DFT results

SrCoP₂O₇ (P2₁/c) was studied in r²SCAN+U, where its maximum sphere-projected spin moment equals 2.59 μ_B and its altermagnetic stabilisation energy, min E_other − min E_AM equals -0.2 meV per magnetic atom.
Within DFT-r2SCAN, La₃NiFeS₇ (P6₃) is found to have a rigidity modulus of 24.7 GPa, a Young's modulus of elasticity of 64.5 GPa, a Poisson's ratio σ of 0.30, a calculated density of 4.65 g/cm³, an inverse volume compressibility of 51.3 GPa and an elastic anisotropy (universal index) of 2.1.